Simulation summary

V₅GeB₂ (space group I4/mcm, tetragonal) by r²SCAN+rVV10 → density 6.44 g/cm³, energy above competing phases -27 meV/atom, cohesive energy 5.84 eV/atom, states at Fermi level 0.43 per eV per atom
Ag₂HgSiTeS₃ (space group Cm, monoclinic) by r²SCAN+rVV10 → density 5.84 g/cm³, energy above competing phases 68 meV/atom, cohesive energy 3.27 eV/atom
zavaritskite (BiOF) by r²SCAN → density 9.31 g/cm³, energy above competing phases -23 meV/atom, cohesive energy 3.94 eV/atom; vs lab value: density 9.1 g/cm³ (E0_1 type)
Chevrel-phase Mo₃S₄ by r²SCAN → density 5.11 g/cm³, energy above competing phases 51 meV/atom, cohesive energy 4.89 eV/atom, states at Fermi level 0.58 per eV per atom; vs lab value: density 5.2 g/cm³ (X-ray density from lattice parameters)
SiP₄O₁₂ (space group Pbcn, orthorhombic) by r²SCAN → density 2.60 g/cm³, energy above competing phases 19 meV/atom, cohesive energy 5.40 eV/atom
TiV₂ (space group I4/mmm, tetragonal) by r²SCAN → density 5.38 g/cm³, energy above competing phases -17 meV/atom, cohesive energy 4.69 eV/atom, states at Fermi level 1.02 per eV per atom
Pt₃Au₂ (space group R3̄m, rhombohedral) by r²SCAN → density 20.15 g/cm³, energy above competing phases 26 meV/atom, cohesive energy 4.75 eV/atom, states at Fermi level 0.89 per eV per atom
Cu₃SbTe₄ (space group I4̄2m, tetragonal) by r²SCAN → density 6.12 g/cm³, energy above competing phases 10 meV/atom, cohesive energy 3.00 eV/atom, states at Fermi level 0.26 per eV per atom
Sc₂Ti₃Si₄ (space group P2₁/c, monoclinic) by r²SCAN → density 3.88 g/cm³, energy above competing phases -32 meV/atom, cohesive energy 5.40 eV/atom, states at Fermi level 0.70 per eV per atom
LaZn2 (space group Imma) by r²SCAN → density 6.75 g/cm³, energy above competing phases -47 meV/atom, cohesive energy 2.69 eV/atom, states at Fermi level 0.87 per eV per atom
PbSi₃Te₄ (space group Pm3̄m, cubic) by r²SCAN+rVV10 → density 6.14 g/cm³, energy above competing phases 368 meV/atom, cohesive energy 3.26 eV/atom, states at Fermi level 0.05 per eV per atom
antifluorite Na₂O by r²SCAN+U → density 2.48 g/cm³, energy above competing phases -383 meV/atom; vs lab value: density 2.36 g/cm³
Ca₃SbBO₃ (space group P6₃/mmc, hexagonal) by r²SCAN+rVV10 → density 3.47 g/cm³, energy above competing phases -37 meV/atom, cohesive energy 5.67 eV/atom
Mg₃Ni₂Hg₂ (space group Cmmm, orthorhombic) by r²SCAN+rVV10 → density 8.16 g/cm³, energy above competing phases 104 meV/atom, cohesive energy 2.49 eV/atom, states at Fermi level 0.56 per eV per atom
SrMg₂O₃ (space group P3̄m1, trigonal) by r²SCAN → density 4.38 g/cm³, cohesive energy 5.06 eV/atom
AgSnF₆ (space group P1̄, triclinic) by r²SCAN → density 4.86 g/cm³, energy above competing phases -33 meV/atom, cohesive energy 3.60 eV/atom
MoNi8 (space group I4/mmm) by GGA-PBEsol → density 9.64 g/cm³, energy above competing phases -5 meV/atom, states at Fermi level 1.19 per eV per atom
Ca₂PdO₄ (space group I4/mmm, tetragonal) by r²SCAN → density 4.70 g/cm³, energy above competing phases 157 meV/atom, cohesive energy 4.79 eV/atom, states at Fermi level 0.35 per eV per atom
CaAgBi (space group P6₃mc, hexagonal) by r²SCAN+rVV10 → density 7.57 g/cm³, energy above competing phases -25 meV/atom, cohesive energy 3.29 eV/atom
cubic AlSb by r²SCAN → density 4.19 g/cm³, energy above competing phases -266 meV/atom, cohesive energy 3.33 eV/atom; vs lab value: density 4.18 g/cm³ (solid at its melting point), cohesive energy 160 kcal/mol
CsMo₃Se₃ (space group P6₃/m, hexagonal) by r²SCAN+rVV10 → density 6.15 g/cm³, energy above competing phases -62 meV/atom, cohesive energy 4.70 eV/atom; vs lab value: density 6.15 g/cm³ (X-ray density)
InGa₂Te₃ (space group C2/m, monoclinic) by r²SCAN+rVV10 → density 5.51 g/cm³, energy above competing phases 125 meV/atom, cohesive energy 3.00 eV/atom
CsGeTaS5 (space group P-1) by r²SCAN+rVV10 → density 4.38 g/cm³, energy above competing phases -21 meV/atom, cohesive energy 4.60 eV/atom; vs lab value: density 4.363 g/cm³ (triclinic, calculated from X-ray cell)
HfVB4 (space group P6/mmm) by r²SCAN → density 8.55 g/cm³, energy above competing phases 41 meV/atom, cohesive energy 6.85 eV/atom, states at Fermi level 0.30 per eV per atom